{"compound": "zinc oxide", "system": "nitrogen replacing oxygen paired with sulfur replacing oxygen (N_{O}–S_{O}), charge 0, spin 1/2, about Cs symmetry, nucleus: S with 4 Zn at 2.25 to 2.29 Å, part of the defect, 3.15 Å from the atom with the most spin", "method": "DFT-HSE06", "remark": "the isotropic part lacks core polarization", "isotropic ³³S hyperfine constant [MHz]": 20.4, "dipolar part T of the ³³S hyperfine tensor (A∥ = A_iso + 2T) [MHz]": 12.2}
{"compound": "pristine copper (111) substrate", "system": "C atom (in C8H13Pt; bonded to 3 H and Pt; one of 2 alike) of the adsorbed product of the step Pt(MeCp)Me3 → Pt(MeCp)Me2* + Me*, θ = 1.14 nm⁻²", "method": "r2SCAN ΔSCF on r2SCAN+rVV10 geometries", "remark": "its lab check passed, but had no case like this; the product may have lower forms", "C 1s core-level binding energy (CLBE, Fermi-level reference, aligned to one measured peak) [eV]": 283.89}
{"compound": "zinc-blende ZnS(110), with one H2S for each top Zn, a third of them split into SH and H", "system": "recoil ejection of Zn(SH) from the surface, Zn(SH) with 3 Zn-S bonds to the surface given a translational kick straight out along the normal, its Zn starting 2.71 Å under the highest atom, in a 1.22 nm² cell at 0 K", "method": "RPBE on r2SCAN geometries", "remark": "not checked against measurements", "E_removal (neutral Zn(SH) to infinite separation, unrelaxed) [eV]": 3.88}
{"compound": "formation of HfI3* and HI* from HfI4* and H* on the silicon-terminated HfSi(210) surface (indexed with b < c < a)", "method": "harmonic transition-state theory on RPBE//rev-vdW-DF2", "common logarithm of the rate constant of the forward reaction in s⁻¹ per site, at 200 °C and unit coverages": -6.3, "common logarithm of the rate constant of the forward reaction in s⁻¹ per site, at 300 °C and unit coverages": -2.9, "common logarithm of the rate constant of the forward reaction in s⁻¹ per site, at 400 °C and unit coverages": -0.5, "log10 k_b (s⁻¹ per site, unit coverages) at 300 °C": 6.0}
{"compound": "pristine (110) facet of Ta", "system": "ordered monolayer of the thiol C12H23F3S (R-SH → RS* + ½ H2, R = 12,12,12-trifluorododecyl), 3.72 molecules per square nanometre, with 2 in the computational cell", "method": "optB88-vdW on rev-vdW-DF2 geometries", "remark": "this kind of calculation missed its lab check; such changes were mostly too negative; noisy by about 0.05 eV", "change in work function after coating (Δφ) [eV]": -1.14}
{"compound": "initially clean SrO-terminated tetragonal SrTiO3(001) slab with 5.0 HCl per square nanometre adsorbed", "system": "surface area of 1.21 nm² per cell", "method": "r2SCAN+rVV10", "remark": "a rebuilt layer, which a real surface needn't reach; from a provisional projection", "mean ICOHP for Cl-Sr pairs where the added Cl binds to 3 Sr [eV]": -1.00, "mean ICOBI per Cl–Sr bond, added Cl with 3 Sr neighbours": 0.14}
{"compound": "abstraction SiCl(CH3)3(g) + Cl(g) → SiCl(CH2)(CH3)2(g) + HCl(g)", "method": "transition-state theory with Eckart tunneling on PBE0-D3(BJ)//ωB97X-D3(BJ)", "base-10 logarithm of the limiting high-pressure rate constant k_∞ in cm³ molecule⁻¹ s⁻¹ at 100 °C": -9.4, "base-10 logarithm of the limiting high-pressure rate constant k_∞ in cm³ molecule⁻¹ s⁻¹ at 200 °C": -9.5, "base-10 logarithm of the limiting high-pressure rate constant k_∞ in cm³ molecule⁻¹ s⁻¹ at 300 °C": -9.6, "base-10 logarithm of the limiting high-pressure rate constant k_∞ in cm³ molecule⁻¹ s⁻¹ at 400 °C": -9.8}
{"compound": "gaseous CH2F", "system": "name: fluoromethyl radical", "method": "binary-encounter-Bethe (BEB) theory on G0W0 levels//ωB97X-D3(BJ)", "remark": "not checked against measurements", "total electron-impact ionization cross section at 10 eV [Å²]": 0.0289, "total electron-impact ionization cross section at 12 eV [Å²]": 0.147, "total electron-impact ionization cross section at 15 eV [Å²]": 0.338, "total electron-impact ionization cross section at 20 eV [Å²]": 0.889, "total electron-impact ionization cross section at 30 eV [Å²]": 2.08, "total electron-impact ionization cross section at 50 eV [Å²]": 3.29}
{"compound": "a-In-Zn-O (cation ratio In:Zn = 1:1)", "system": "In atom (bonded to 6 O; 3.33 Å from the defect) at an O vacancy holding one H (charge +1; as H on metal; the missing O was bonded to 2 In and 2 Zn; nearest metals Zn at 1.9 Å, In at 2.1 Å, In at 2.2 Å, Zn at 2.3 Å and Zn at 3.0 Å)", "method": "LAK on r2SCAN geometries", "remark": "such values missed their lab check, which had only other elements; a learned potential made the glass", "¹¹⁵In NQCC (C_Q) [MHz]": 240}
{"compound": "a-In-Ga-O (cation ratio In:Ga = 1:5)", "system": "Ga atom (bonded to 5 O; 2.72 Å from the defect) at interstitial H (charge -1; as H on metal; nearest metals Ga at 1.5 Å, In at 2.2 Å, Ga at 2.7 Å, Ga at 3.1 Å and Ga at 3.2 Å)", "method": "LAK on r2SCAN geometries", "remark": "such values missed their lab check; a learned potential made the glass; usually not the lowest form at this charge", "⁷¹Ga quadrupole coupling constant (C_Q) [MHz]": 28.4}
{"compound": "Al substituting for Ti at the coincidence interface of C54 TiSi2(001) with bcc Ta(110)", "system": "one solute atom per 1.18 nm², matched at 6:15 surface cells, rotated by 10.7°, Ta strained by 1.6% and 0.2%, with a the shortest axis and c the longest", "method": "DFT-r2SCAN", "remark": "this method missed its lab check; an idealized interface, with no sites tried inside the Ta; the conductor would break within itself first", "solute-induced change in the work of separation per solute atom in the Rice-Wang model, solute on the TiSi2 side after fracture (negative = embrittling) [eV]": -0.35, "W_sep(segregated) − W_sep(clean) per unit area, solute on the TiSi2 fracture surface [J m-2]": -0.05}
{"compound": "product complex of the gas-phase ligand exchange Al(CH3)2Cl + Al(N(CH3)2)3 → Al(N(CH3)2)(CH3)2 + Al(N(CH3)2)2Cl", "system": "in the singlet electronic state", "method": "ωB97X-D3(BJ)", "entropy change from the isolated reactants at 298 K and 1 bar [J/(mol K)]": -220.7, "r(Al–N) for the extra bond linking the two reactants [Å]": 1.97, "Al-N MBO (additional reactant–reactant bond)": 0.60, "Hirshfeld partial charge summed over the first reactant's atoms [e]": -0.21}